First-principles data

Q: What does r2SCAN give for the recoil ejection of Br from the surface of pristine Si(100) in the p(2×2) buckled-dimer reconstruction after an uptake of 0.8 HBr nm⁻² (bromine at the very top of the slab, attached through 1 Br–Si bond, recoiling perpendicularly outward, 0 K, 1.18 nm² cell) (remark: this method missed its lab check on differences between elements' cohesive energies)?
A: The neutral Br removal energy at frozen geometry is 3.64 eV.